the gas-phase dissociative ionization e⁻ + BCl2(SMe) → BCl(SMe) + Cl⁺ + 2 e⁻
functional: CCSD(T)//ωB97X-D3(BJ)
remark: not checked against measurements
0 K thermochemical limit for the reaction: 17.92 eV

Al(CH2CHCH2)I on Al/Rh-terminated RhAl(110)
functional: rev-vdW-DF2
remark: this method missed its lab check
reaction energy to form it from solid aluminum and gaseous CH4, HI and H2: -0.16 eV

amorphous InGaZnO4 of low density (5.53 g/cm³), O atom (bonded to 1 In and 2 Ga; 3.42 Å from the defect) at an O vacancy holding one H (charge -1; as H on metal; the missing O was bonded to 1 Ga and 2 Zn; nearest metals Ga at 1.8 Å, Zn at 2.1 Å, Zn at 2.6 Å, In at 2.9 Å and Ga at 3.1 Å)
functional: LAK on r²SCAN geometries
remark: such values missed their lab check; a learned potential made the glass; the structure isn't a minimum in HSE06; it may ionize in a larger cell; metals trap two of the electrons, and in HSE06 such forms are almost never as stable as charge +1; includes a lasting rearrangement of the glass
nuclear quadrupole coupling constant C_Q of ¹⁷O: 3.94 MHz

4H-silicon carbide (space group P6_3mc, hexagonal), interstitial Cu (Cu_i), ground-state configuration in each charge state
functional: DFT (r2SCAN)
remark: not checked against measurements
lowest principal value of the elastic dipole tensor for q = +1, EF = E_VBM (positive = expansive): 11.5 eV
intermediate principal component of the defect elastic dipole in charge state +1, Fermi energy at the valence-band maximum, positive for a defect that expands the host: 16.1 eV
most positive principal value of the elastic dipole tensor for charge state +1, Fermi level pinned at the VBM (positive for an expansive defect): 16.1 eV

one Cl atom replacing one O atom in amorphous In-Zn oxide (In:Zn atomic ratio 1:2), O site, original bond lengths 1.88 Å (Zn), 2.03 Å (In), 2.05 Å (In)
functional: HISS
remark: a learned potential made the glass; not checked against measurements; one site in one model; includes a lasting rearrangement of the glass
energy of the oxygen vacancy filling reaction with half a molecule of Cl2 (defect charge 0 unfilled and +1 filled, Fermi level at the conduction band minimum, negative if favoured): -1.34 eV
energy of the oxygen vacancy filling reaction with half a molecule of Cl2 (defect charge +2 unfilled and +1 filled, Fermi level at the conduction band minimum, negative if favoured): -3.00 eV

c-silicon, interstitial Nb (Nb_i), ground-state configuration in each charge state
functional: hybrid DFT (HSE06)
lowest principal elastic dipole moment at charge 0 (positive sign: defect expands the lattice): 3.9 eV
intermediate eigenvalue of the elastic dipole tensor in charge state 0 (positive for lattice expansion): 3.9 eV
largest eigenvalue of the defect force-dipole tensor at charge 0 (positive when the defect expands the lattice): 5.4 eV

the gas-phase dissociative electron attachment e⁻ + GeH2(NCMe) → GeH(NCMe)⁻ (as loosely held pieces) + H, NCMe: acetonitrile
functional: r²SCAN-D4//ωB97X-D3(BJ)
remark: not checked against measurements
0 K thermochemical limit for the reaction: 1.86 eV

wurtzite zinc oxide (space group P6_3mc, hexagonal), substitutional Rh impurity at the Zn site (Rh_Zn), overall spin moment 1 μB when the defect charge is +2, 2 μB when it is +1
functional: DD-r²SCAN
remark: such values missed their lab check
lattice relaxation energy in charge state +2, starting from the relaxed structure of charge state +1: 0.95 eV
S (q = +2, from the q = +1 geometry): 25
energy of the effective phonon mode at charge +2, 1D configuration coordinate for the +2/+1 transition: 34 meV
lattice relaxation energy in charge state +1, starting from the relaxed structure of charge state +2: 1.10 eV
S (q = +1, from the q = +2 geometry): 29
energy of the effective phonon mode at charge +1, 1D configuration coordinate for the +2/+1 transition: 34 meV

amorphous In2O3, O atom (bonded to 3 In; 3.26 Å from the defect) at an O vacancy holding two H (charge 0; as two H on metals; the missing O was bonded to 4 In; nearest metals In at 2.0 Å, In at 2.2 Å, In at 2.3 Å, In at 2.6 Å and In at 3.7 Å)
functional: DFT (r2SCAN)
remark: such values missed their lab check; a learned potential made the glass
nuclear quadrupole coupling constant C_Q of ¹⁷O: 4.68 MHz
ηQ: 0.54

(100) slab in vacuum with 8 cation layers cleaved from bulk rock-salt MgO (space group Fm-3m), 2×2 periodicity, 2 × (oxygen exchanged for NH) on each of the two faces per 35 Å² cell
functional: one-shot HSE06 on r²SCAN+rVV10 orbitals and geometries
remark: not checked against measurements; sensitive to the arrangement of H
ΔIP vs. bare film (bulk VBM reference, mean of both surfaces): -0.26 eV

zinc blende Al0.67Sc0.33N with Zn on 18.8% of the cation sites and compensating vacancies on 6.25% of the N sites, stress-free, one quasi-random Al23Sc16Zn9N45 cell
functional: r²SCAN+rVV10
remark: not checked against measurements
energy relative to the wurtzite phase: 122.2 meV per formula unit

decomposition of surface-bound CH3NHCHCH2 to surface-bound CH3NHCCH2 and hydrogen adatom on Ni(111)
functional: r²SCAN+rVV10//rev-vdW-DF2
remark: the same calculation in rev-vdW-DF2 missed its lab check
ETS − EIS, with the adsorbed reactant as initial state: 0.56 eV
ETS relative to the gas-phase reactant: -1.15 eV

CO adsorbed on amorphous HfO2 with 6.7 F per nm², coverage 0.84 per nm², intact
functional: r²SCAN+rVV10
remark: one small patch, and a learned potential made the glass; the surface is metastable, as it has a lower form
total Bader charge summed over the adsorbate atoms, net of nuclear charge: 0.06 e
ΔE_vac on adsorption: -0.21 eV

Sr3Ag2 (space group R-3), r2SCAN structure
functional: PBEsol + Boltzmann transport with a constant mean free path
remark: not checked against measurements
Δρ⊥/ρ0 (orbital, averaged over three axes, Bλ = 100 T·nm): 6.6 %
Δρ⊥/ρ0 (orbital, averaged over three axes, Bλ = 1000 T·nm): 110 %
orbital contribution to the longitudinal magnetoresistance at Bλ = 100 T nm, averaged over x, y and z: 3.9 %
orbital contribution to the longitudinal magnetoresistance at Bλ = 1000 T nm, averaged over x, y and z: 48 %

layered hexagonal GaN (layers constrained to be planar) doped with 12.5% Mg on the cation sublattice and charge-compensated by 4.17% vacancies on the N sublattice, zero external stress, random alloy modelled by one Ga42Mg6N46 SQS
functional: DFT (LDA)
remark: the same calculation in HSE06 missed its lab check
calculated band gap Eg (counting any defect levels): 0.09 eV

a-SiO2 with an OH site density of 4.1 sites/nm², tetrakis(tert-butoxo)hafnium adsorbed on a full inhibitor layer of acetic acid (bound by AcOH + OH* → C2H3O2* + H2O; 3.4 per nm²), surface cell area 1.45 nm²
functional: transition-state theory on optB88-vdW//r²SCAN+rVV10
remark: not checked against measurements; one patch of a glass that a learned potential made; the slab has a lower form; with estimated vibrations
kB T² d ln k_des/dT for molecular desorption at 250 °C: 1.53 eV
base-10 logarithm of the rate constant for desorption of the intact molecule in s⁻¹ at 150 °C: 4.6
base-10 logarithm of the rate constant for desorption of the intact molecule in s⁻¹ at 250 °C: 8.1
base-10 logarithm of the rate constant for desorption of the intact molecule in s⁻¹ at 350 °C: 10.4